When a substitutional Al impurity at the Si site (site 2 of 2) in CaZrMn4Si4 (calcium zirconium manganese silicide) [P4/mmm, No. 123] (substitution level 1/16) is calculated with r2SCAN, the density of states within about 0.4 eV of the Fermi energy is 0.489 states/eV per atom, the net magnetic moment of the simulation cell (spin only) is 37.46 Bohr magnetons and the maximum local spin moment is 2.666 Bohr magnetons.
When Sc3AsTe [P21/m] is calculated with HSE06, the density of states within about 0.4 eV of the Fermi energy is 0.539 states/eV per atom.